Simulation summary

1. bare Ir(111), surface Ir atom (bonded to 9 Ir, and to Si of the adsorbate; 0.1 Å above the adsorbate-free surface's top heavy atom) beside reacted SiHCl3 (split into Cl2Si (on Ir), H (on Ir) and Cl (on Ir)), coverage 0.98 per nm²: r²SCAN ΔSCF on r²SCAN+rVV10 geometries (remark: its lab check passed, but had no case like this; other products may be lower) Ir 4f7/2 core-level binding energy (CLBE, Fermi-level reference, aligned to one measured peak) 60.50 eV, Ir 4f7/2 binding energy shift relative to the substrate peak -0.31 eV, Ir 4f7/2 BE shift from the substrate line (initial-state part only) -0.48 eV, final-state contribution to the Ir 4f7/2 core-level shift relative to the substrate peak 0.17 eV
2. amorphous In-Ga oxide (In:Ga = 1:5), In atom (bonded to 5 O; 3.96 Å from the defect) at an O vacancy holding two H (charge +2; as one H on metal and a hydroxyl; the missing O was bonded to 3 Ga; nearest metals Ga at 2.0 Å, Ga at 2.2 Å, Ga at 2.6 Å, Ga at 3.2 Å and Ga at 3.4 Å): HSE06 on r²SCAN geometries (remark: such values missed their lab check, which had only other elements; a learned potential made the glass) ¹¹⁵In quadrupolar coupling constant C_Q -185 MHz
3. clean Cu(111) surface, full inhibitor layer of 1,3-dimethylimidazol-2-ylidene (bound by IMe → C5H7N2* + ½ H2), 1.48 nm² cell, 3.4 molecules per nm²: RPBE//r²SCAN+rVV10 (remark: r2SCAN+rVV10 missed its lab check on layers' densities and losses) mean reaction energy, ΔE_rxn, per molecule 0.85 eV, ΔE_r of re-attaching the weakest-held molecule 2.09 eV
4. amorphous In-Ga-Zn oxide (In:Ga:Zn = 1:3:2), O atom (bonded to 2 In and 2 Ga; 2.34 Å from the defect) at an O vacancy holding one H (charge +1; as H on metal; the missing O was bonded to 1 In, 1 Ga and 2 Zn; nearest metals Ga at 1.7 Å, Zn at 2.1 Å, Zn at 2.3 Å, In at 2.8 Å and Ga at 3.5 Å): DFT (r2SCAN) (remark: not checked against measurements; a learned potential made the glass; without the cell's charged background, about 0.2 eV higher per unit of positive charge; with the core hole its sign may differ) O 1s BE shift (initial state only) vs. mean O BE of the defect-free film 0.63 eV, defect-induced initial-state shift in the O 1s binding energy of the same atom 0.23 eV
5. D024 ZrPt3, r2SCAN structure: hybrid DFT (HSE06) resistivity–mean free path product for transport along a, constant-λ approximation 84.4 ×10⁻¹⁶ Ω m², ρ₀λ product along c (constant mean free path approximation) 41.9 ×10⁻¹⁶ Ω m², ρ·λ (constant-MFP model, with ρ taken as 3/Tr σ) 63.0 ×10⁻¹⁶ Ω m²
6. amorphous InGaZnO4 cooled from the melt at 270 K/ps, In atom (bonded to 5 O; to 6 O without the defect; 2.98 Å from the defect) at interstitial H (charge +1; as a hydroxyl; nearest metals Zn at 2.3 Å, In at 2.6 Å, Ga at 2.6 Å, Zn at 2.7 Å and In at 3.0 Å): DFT (r2SCAN) (remark: such values missed their lab check, which had only other elements; a learned potential made the glass; the sign means little, as η is near 1) ¹¹⁵In quadrupolar coupling constant C_Q 164 MHz, asymmetry parameter of the nuclear quadrupole interaction 0.90
7. Mo(111): cyclo[CH2CH2CH2CH2CH]* → cyclo[CH2CH2CH2CHCH]* + H*: r²SCAN+rVV10//rev-vdW-DF2 (remark: the same calculation in rev-vdW-DF2 missed its lab check) forward activation barrier from the adsorbed reactant 0.30 eV
8. cubic yttrium oxide, interstitial Al diffusion, path: the lowest for long-range travel, charge +3: DFT (r2SCAN) (remark: not checked against measurements) activation energy for migration under hydrostatic strain, volume change -1.5% 1.849 eV, activation energy for migration under hydrostatic strain, volume change +1.5% 1.983 eV, migration energy at -2% biaxial strain in the (001) plane for the most favorable orientation 1.763 eV, migration energy at +2% biaxial strain in the (001) plane for the most favorable orientation 1.866 eV, lowest migration barrier over all orientations with uniaxial stress along [110] giving -1% strain 1.842 eV, lowest migration barrier over all orientations with uniaxial stress along [110] giving +1% strain 1.888 eV
9. gaseous FeI(CO)3, name: tricarbonyliodoiron: r²SCAN-D4//ωB97X-D3(BJ) (remark: not checked against measurements; a ground state's spin is unsure; probably a little low, as the bonds to iodine come out too short) vertical EA 1.71 eV, anion vertical electron detachment energy (VEDE) 3.28 eV
10. wurtzite AlN doped with Sc (50% of all cation sites), with the dopants filling adjacent c-planes in sequence, stress-free, Al24Sc24N48 cell, single domain: DFT (r2SCAN) piezoelectric coefficient e33 1.66 C m⁻², piezoelectric coefficient e31 -0.51 C m⁻², piezoelectric coefficient e15 -0.31 C m⁻², clamped-film piezoelectric coefficient e31,f -1.45 C m⁻²
11. Co (cobalt) [Fm-3m, No. 225], unsupported Ø 0.73 nm nanowire with [100] axial orientation, made, 14 atoms per repeat: DFT (PBEsol) broken-bond fraction of the ideal bulk-truncated structure (bulk bonds ≤ 2.94 Å) 33 %, proportion of under-coordinated atoms in the unrelaxed, as-cut geometry 86 %
12. Ge vacancy near the interface of pseudomorphic Si0.5Ge0.5 on Si(001), 4.9 Å into the Si0.5Ge0.5 from interface 1, at a site bonded to 2 Ge + 2 Si: hybrid DFT (HSE06) (remark: one site in one model; this method missed its lab check) Fermi-contact term A_iso for Si-29, atom of highest spin density, q = -1 -405.7 MHz
13. gaseous WO2Cl2, name: dichlorodioxotungsten: ωB97M-V without VV10//ωB97X-D3(BJ) (remark: not checked against measurements) mean static electronic polarizability volume α′ 10.4 Å³
14. a-InZnO (In:Zn = 5:1), Zn atom (bonded to 4 O; to 5 O without the defect; 2.44 Å from the defect) at an O vacancy (charge 0; the missing O was bonded to 3 In and 1 Zn; nearest metals In at 1.8 Å, Zn at 2.4 Å, In at 2.6 Å, In at 2.7 Å and In at 3.0 Å): HSE06 on r²SCAN geometries (remark: such values missed their lab check; a learned potential made the glass; it may ionize in a larger cell) QCC C_Q for Zn-67 35.6 MHz
15. AlN (aluminum nitride), C-Li pair (C(N)–Li(Al)), in its lowest form at each charge: hybrid DFT (HSE06) (remark: not checked against measurements) ΔE^f (q = -1, E_F = E_v, hydrostatic, ΔV/V_0 = -1.5%) 124 meV, ΔE^f (q = -1, E_F = E_v, hydrostatic, ΔV/V_0 = +1.5%) -132 meV, formation energy at -2% (001) biaxial strain relative to the unstrained crystal, charge state -1, Fermi level at the valence band maximum 642 meV, formation energy at +2% (001) biaxial strain relative to the unstrained crystal, charge state -1, Fermi level at the valence band maximum -685 meV, change in defect formation energy at -1% strain under uniaxial stress along [100], charge state -1, Fermi level at the VBM 120 meV, change in defect formation energy at +1% strain under uniaxial stress along [100], charge state -1, Fermi level at the VBM -124 meV
16. a-SiO2 with a free-OH surface coverage of 1.4 groups/nm², etch step (*O)3SiF + HF(g) + HF(g) → (*O)2SiF2 + *OH + HF(g) (HF breaking the Si-O back bond, with a second HF as the proton's relay), at the Si that starts bonded to F at 1.58, O at 1.63, O at 1.63 and O at 1.65 Å, whose 1.65 Å bond breaks, 1.45 nm² cell: HSE06-D3(BJ)//r²SCAN+rVV10 with a ωB97M-V cluster correction (remark: not checked against measurements; a lower adsorbed state, with the proton already passed, may exist; one patch of a glass that a learned potential made; one site of one small amorphous model; the surface is metastable, as it has a lower form) E(slab with both reactants co-adsorbed) − E(slab) − ΣE(isolated molecules) -0.78 eV